First-principles data

* Cu₂Mg₄La in Cmmm: r2SCAN meta-GGA average Bader volume of La 24.8 Å^3, average Bader volume of Mg 14.1 Å^3, average Bader volume of Cu 35.0 Å^3
* CuPdLa₂ in Amm2: r2SCAN meta-GGA wavelength of the dip in reflectivity 460 nm, R_min at the reflectivity dip 38 %
* BiLa₃N in P6₃/mmc: r2SCAN+rVV10 Re ε_r at 633 nm wavelength 2.5, absorptive part ε_2 of the complex permittivity for 633 nm light 6.9
* SnIn₂AgBa in Imm2: r2SCAN meta-GGA Fermi-level DOS projected onto Ba 5d orbitals (per eV per Ba atom) 0.33, Fermi-level DOS projected onto Ag 4d orbitals (per eV per Ag atom) 0.046, Fermi-level DOS projected onto In 5s orbitals (per eV per In atom) 0.048, Fermi-level DOS projected onto In 5p orbitals (per eV per In atom) 0.25, Fermi-level DOS projected onto Sn 5s orbitals (per eV per Sn atom) 0.026, Fermi-level DOS projected onto Sn 5p orbitals (per eV per Sn atom) 0.29
* Ga₉Fe₄La₁₁ in Cmmm: r2SCAN meta-GGA net magnetization 0.00 μB per atom
* PdCrV in P4/nmm: r2SCAN meta-GGA volume-specific absorption cross-section σ_abs/V of a small sphere in H₂O (400–700 nm) 10 μm²/μm³, volume-specific absorption cross-section σ_abs/V of a small sphere in H₂O (700–1350 nm) 3.5 μm²/μm³
* In₃AgCa in P2₁/m: r2SCAN meta-GGA shortest Ag–In bond length 2.78 angstrom, shortest Ca–Ag bond length 3.28 angstrom
* SnHgF₆ in R3̄: r2SCAN meta-GGA average QTAIM charge of Hg 1.44 e, average QTAIM charge of Sn 2.85 e, average QTAIM charge of F -0.71 e